First-principles data

Compound & Method & Remark & Energy of the surface-bond-breaking configuration relative to the lowest-energy intact configuration [eV] \\
\hline
cluster of 5 Ir atoms on α-cristobalite SiO$_2$(101) with 4.9 surface F per nm² & r²SCAN+rVV10 & this method missed its lab check; reactions weren't searched for, so a lower one may exist & 0.03 \\
Mo_5 supported on non-terminated Si(100) with a p(2×2) buckled-dimer structure & r²SCAN+rVV10 & this method missed its lab check; reactions weren't searched for, so a lower one may exist & -0.96 \\
2-atom cobalt nucleus on the surface of monolayer WSe$_2$ & r²SCAN+rVV10 & this method missed its lab check; reactions weren't searched for, so a lower one may exist & -1.41 \\
adsorbed platinum cluster of 4 atoms on clean distorted cubic TaN(100) & PBEsol & a soft, vacancy-free slab, unlike the real crystal; the same calculation in r2SCAN+rVV10 missed its lab check; reactions weren't searched for, so a lower one may exist & -0.89 \\